Task: estimate the PBEsol result for a scandium oxide(0001) slab [R-3c] (slab thickness = 9.6 Å) (remark: doubtful: it includes the strain energy of another functional's geometry).
Answer: surface energy 1.25 J/m2

Task: estimate the PBEsol result for a neutral Y vacancy in L12 YPt3 [Pm-3m] (32-atom cell).
Answer: density of states within about 0.4 eV of the Fermi level 0.729 states/eV per atom

Task: estimate the MACE-MPA-0 (machine-learned potential) result for Ga5N2SbAs2 [P1].
Answer: formation energy -0.15 eV/atom

Q: What does MACE-MPA-0 (machine-learned potential) give for In_Cd in Zn2CdS3 [I-4m2] (sublattice concentration 1/5)?
A: The substitution energy is 0.44 eV.

Task: estimate the r2SCAN result for Sb_i^0 in Zr4GeSb7 [Pm] (24-atom supercell).
Answer: largest shift of a host atom 2.237 Å

Task: estimate the rev-vdW-DF2 result for 3R-MoSe2 [R3m].
Answer: formation energy -0.64 eV/atom
When MoSe2 (P63/mmc) is measured, the formation enthalpy is -234.4 kJ/mol (298 K, fluorine combustion calorimetry).

Task: estimate the PET-OMat-S (machine-learned potential) result for a NiFeB2(010) slab [Amm2] (slab thickness = 4.4 Å).
Answer: surface energy 2.84 J/m2

Task: estimate the rev-vdW-DF2 result for V_Hf^0 in NbTaHfC3 [P3m1] (24-atom supercell).
Answer: density of states within about 0.4 eV of the Fermi level 0.279 states/eV per atom